Computed values

Holes in Cs2AgNbS4 (Fddd) was studied in r2SCAN + SOC, where its thermopower at 600 K for a doping level of 1e+18 cm⁻³ equals 756 μV K⁻¹, its thermopower at 600 K for a doping level of 1e+19 cm⁻³ equals 557 μV K⁻¹, its thermopower at 600 K for a doping level of 1e+20 cm⁻³ equals 359 μV K⁻¹ and its thermopower at 600 K for a doping level of 1e+21 cm⁻³ equals 162 μV K⁻¹. Hole-type charge carriers in BaTeS2 (Imm2, no. 44) was studied in HSE06 + SOC, where its thermopower at 600 K for a doping level of 1e+18 cm⁻³ equals 546 μV K⁻¹, its thermopower at 600 K for a doping level of 1e+19 cm⁻³ equals 350 μV K⁻¹, its thermopower at 600 K for a doping level of 1e+20 cm⁻³ equals 172 μV K⁻¹ and its thermopower at 600 K for a doping level of 1e+21 cm⁻³ equals 71 μV K⁻¹. Within HSE06 + SOC, electrons as charge carriers in Ba3ZnON2 (P4/mmm, no. 123) is found to have a thermopower at 600 K for a doping level of 1e+18 cm⁻³ of -586 μV K⁻¹, a thermopower at 600 K for a doping level of 1e+19 cm⁻³ of -389 μV K⁻¹, a thermopower at 600 K for a doping level of 1e+20 cm⁻³ of -200 μV K⁻¹ and a thermopower at 600 K for a doping level of 1e+21 cm⁻³ of -65 μV K⁻¹. Within HSE06 + SOC, hole-type charge carriers in thallium vanadium oxide Tl4V2O7 (P-3m1, no. 164) is found to have a thermopower at 600 K for a doping level of 1e+18 cm⁻³ of 535 μV K⁻¹, a thermopower at 600 K for a doping level of 1e+19 cm⁻³ of 339 μV K⁻¹, a thermopower at 600 K for a doping level of 1e+20 cm⁻³ of 161 μV K⁻¹ and a thermopower at 600 K for a doping level of 1e+21 cm⁻³ of 62 μV K⁻¹. Hole-type charge carriers in silver gold fluoride AgAuF4 (I4/mcm, no. 140) was studied in HSE06 + SOC (remark: The holes are so heavy that they may hop rather than move in bands, which the calculation assumes), where its thermopower at 600 K for a doping level of 1e+18 cm⁻³ equals 831 μV K⁻¹, its thermopower at 600 K for a doping level of 1e+19 cm⁻³ equals 633 μV K⁻¹, its thermopower at 600 K for a doping level of 1e+20 cm⁻³ equals 434 μV K⁻¹ and its thermopower at 600 K for a doping level of 1e+21 cm⁻³ equals 238 μV K⁻¹. Within HSE06 + SOC, hole-type charge carriers in TiNb(PO4)3 (R3c, no. 161) (remark: The holes are so heavy that they may hop rather than move in bands, which the calculation assumes) is found to have a thermopower at 600 K for a doping level of 1e+18 cm⁻³ of 789 μV K⁻¹, a thermopower at 600 K for a doping level of 1e+19 cm⁻³ of 591 μV K⁻¹, a thermopower at 600 K for a doping level of 1e+20 cm⁻³ of 392 μV K⁻¹ and a thermopower at 600 K for a doping level of 1e+21 cm⁻³ of 196 μV K⁻¹. Within HSE06 + SOC, holes in GaAl4P5 (Imm2) is found to have a thermopower at 600 K for a doping level of 1e+18 cm⁻³ of 666 μV K⁻¹, a thermopower at 600 K for a doping level of 1e+19 cm⁻³ of 468 μV K⁻¹, a thermopower at 600 K for a doping level of 1e+20 cm⁻³ of 273 μV K⁻¹ and a thermopower at 600 K for a doping level of 1e+21 cm⁻³ of 102 μV K⁻¹. Hole-type charge carriers in strontium palladium silicide SrPdSi (P213, no. 198) was studied in HSE06 + SOC, where its thermopower at 600 K for a doping level of 1e+18 cm⁻³ equals 17 μV K⁻¹, its thermopower at 600 K for a doping level of 1e+19 cm⁻³ equals 17 μV K⁻¹, its thermopower at 600 K for a doping level of 1e+20 cm⁻³ equals 17 μV K⁻¹ and its thermopower at 600 K for a doping level of 1e+21 cm⁻³ equals 18 μV K⁻¹. Within r2SCAN + SOC, holes in K2PdC2 (P-3m1) is found to have a thermopower at 600 K for a doping level of 1e+18 cm⁻³ of 773 μV K⁻¹, a thermopower at 600 K for a doping level of 1e+19 cm⁻³ of 575 μV K⁻¹, a thermopower at 600 K for a doping level of 1e+20 cm⁻³ of 376 μV K⁻¹ and a thermopower at 600 K for a doping level of 1e+21 cm⁻³ of 178 μV K⁻¹. Hole-type charge carriers in ordered Ga0.125Al0.875N (Cm, no. 8) was studied in HSE06 + SOC, where its thermopower at 600 K for a doping level of 1e+18 cm⁻³ equals 664 μV K⁻¹, its thermopower at 600 K for a doping level of 1e+19 cm⁻³ equals 467 μV K⁻¹, its thermopower at 600 K for a doping level of 1e+20 cm⁻³ equals 277 μV K⁻¹ and its thermopower at 600 K for a doping level of 1e+21 cm⁻³ equals 142 μV K⁻¹. Electrons as charge carriers in alpha-ThCl4 was studied in HSE06 + SOC (remark: The electrons are so heavy that they may hop rather than move in bands, which the calculation assumes), where its thermopower at 600 K for a doping level of 1e+18 cm⁻³ equals -852 μV K⁻¹, its thermopower at 600 K for a doping level of 1e+19 cm⁻³ equals -653 μV K⁻¹, its thermopower at 600 K for a doping level of 1e+20 cm⁻³ equals -455 μV K⁻¹ and its thermopower at 600 K for a doping level of 1e+21 cm⁻³ equals -256 μV K⁻¹. Within HSE06 + SOC, electrons as charge carriers in ordered In1.5Al0.5O3 (R-3, no. 148) is found to have a thermopower at 600 K for a doping level of 1e+18 cm⁻³ of -410 μV K⁻¹, a thermopower at 600 K for a doping level of 1e+19 cm⁻³ of -219 μV K⁻¹ and a thermopower at 600 K for a doping level of 1e+20 cm⁻³ of -73 μV K⁻¹. Within r2SCAN + SOC, hole-type charge carriers in Sc2TeSe2 (Immm, no. 71) (remark: The undoped crystal's own electrons and holes change the coefficient by 10 μV/K or more up to 10¹⁸ per cm³ at 900 K, and the second set's often at heavier doping and lower temperature too. Those values hang on the gap, and on giving electrons and holes the same relaxation time. r2SCAN usually makes a gap too narrow. HSE06 gives these bands a gap of 1.16 eV) is found to have a thermopower at 600 K for a doping level of 1e+18 cm⁻³ of 447 μV K⁻¹, a thermopower at 600 K for a doping level of 1e+19 cm⁻³ of 259 μV K⁻¹, a thermopower at 600 K for a doping level of 1e+20 cm⁻³ of 133 μV K⁻¹ and a thermopower at 600 K for a doping level of 1e+21 cm⁻³ of 73 μV K⁻¹. Within HSE06 + SOC, electrons as charge carriers in CdC6O4Cl2·3H2O (C2/c, no. 15) is found to have a thermopower at 600 K for a doping level of 1e+18 cm⁻³ of -724 μV K⁻¹, a thermopower at 600 K for a doping level of 1e+19 cm⁻³ of -525 μV K⁻¹, a thermopower at 600 K for a doping level of 1e+20 cm⁻³ of -326 μV K⁻¹ and a thermopower at 600 K for a doping level of 1e+21 cm⁻³ of -124 μV K⁻¹. Electrons as charge carriers in ordered Ba1.5Sr0.5YSbO6 (R3, no. 146) was studied in HSE06 + SOC, where its thermopower at 600 K for a doping level of 1e+18 cm⁻³ equals -474 μV K⁻¹, its thermopower at 600 K for a doping level of 1e+19 cm⁻³ equals -280 μV K⁻¹, its thermopower at 600 K for a doping level of 1e+20 cm⁻³ equals -125 μV K⁻¹ and its thermopower at 600 K for a doping level of 1e+21 cm⁻³ equals -69 μV K⁻¹. Electrons as charge carriers in Ag2AuPS4 (Fmm2, no. 42) was studied in HSE06 + SOC, where its thermopower at 600 K for a doping level of 1e+18 cm⁻³ equals -448 μV K⁻¹, its thermopower at 600 K for a doping level of 1e+19 cm⁻³ equals -258 μV K⁻¹, its thermopower at 600 K for a doping level of 1e+20 cm⁻³ equals -131 μV K⁻¹ and its thermopower at 600 K for a doping level of 1e+21 cm⁻³ equals -71 μV K⁻¹. Within HSE06 + SOC, holes in Ag2HgSnTeS3 (Cm) is found to have a thermopower at 600 K for a doping level of 1e+18 cm⁻³ of 647 μV K⁻¹, a thermopower at 600 K for a doping level of 1e+19 cm⁻³ of 463 μV K⁻¹, a thermopower at 600 K for a doping level of 1e+20 cm⁻³ of 268 μV K⁻¹ and a thermopower at 600 K for a doping level of 1e+21 cm⁻³ of 95 μV K⁻¹. Within r2SCAN + SOC, electrons as charge carriers in sodium neodymium selenide NaNdSe2 (R-3m, no. 166) is found to have a thermopower at 600 K for a doping level of 1e+18 cm⁻³ of -613 μV K⁻¹, a thermopower at 600 K for a doping level of 1e+19 cm⁻³ of -415 μV K⁻¹, a thermopower at 600 K for a doping level of 1e+20 cm⁻³ of -224 μV K⁻¹ and a thermopower at 600 K for a doping level of 1e+21 cm⁻³ of -77 μV K⁻¹. Electrons in SrAg2S2 (P-3m1) was studied in r2SCAN + SOC, where its thermopower at 600 K for a doping level of 1e+18 cm⁻³ equals -382 μV K⁻¹, its thermopower at 600 K for a doping level of 1e+19 cm⁻³ equals -195 μV K⁻¹ and its thermopower at 600 K for a doping level of 1e+20 cm⁻³ equals -65 μV K⁻¹. Within HSE06 + SOC, electrons as charge carriers in ordered AlSb0.5P0.5 (I-42d, no. 122) is found to have a thermopower at 600 K for a doping level of 1e+18 cm⁻³ of -555 μV K⁻¹, a thermopower at 600 K for a doping level of 1e+19 cm⁻³ of -358 μV K⁻¹, a thermopower at 600 K for a doping level of 1e+20 cm⁻³ of -177 μV K⁻¹ and a thermopower at 600 K for a doping level of 1e+21 cm⁻³ of -58 μV K⁻¹. Electrons as charge carriers in titanium tin oxide Ti3Sn2O10 (Cmm2, no. 35) was studied in r2SCAN + SOC, where its thermopower at 600 K for a doping level of 1e+18 cm⁻³ equals -615 μV K⁻¹, its thermopower at 600 K for a doping level of 1e+19 cm⁻³ equals -418 μV K⁻¹, its thermopower at 600 K for a doping level of 1e+20 cm⁻³ equals -228 μV K⁻¹ and its thermopower at 600 K for a doping level of 1e+21 cm⁻³ equals -92 μV K⁻¹. Within HSE06 + SOC, hole-type charge carriers in β-Sn2P2O7 (remark: The holes are so heavy that they may hop rather than move in bands, which the calculation assumes) is found to have a thermopower at 600 K for a doping level of 1e+18 cm⁻³ of 723 μV K⁻¹, a thermopower at 600 K for a doping level of 1e+19 cm⁻³ of 524 μV K⁻¹, a thermopower at 600 K for a doping level of 1e+20 cm⁻³ of 326 μV K⁻¹ and a thermopower at 600 K for a doping level of 1e+21 cm⁻³ of 128 μV K⁻¹. Within r2SCAN + SOC, electrons as charge carriers in CuAlSeS (I212121, no. 24) is found to have a thermopower at 600 K for a doping level of 1e+18 cm⁻³ of -410 μV K⁻¹, a thermopower at 600 K for a doping level of 1e+19 cm⁻³ of -224 μV K⁻¹ and a thermopower at 600 K for a doping level of 1e+20 cm⁻³ of -106 μV K⁻¹. Within HSE06 + SOC, hole-type charge carriers in Ca2PN3 (Cmce, no. 64) is found to have a thermopower at 600 K for a doping level of 1e+18 cm⁻³ of 655 μV K⁻¹, a thermopower at 600 K for a doping level of 1e+19 cm⁻³ of 457 μV K⁻¹, a thermopower at 600 K for a doping level of 1e+20 cm⁻³ of 260 μV K⁻¹ and a thermopower at 600 K for a doping level of 1e+21 cm⁻³ of 87 μV K⁻¹.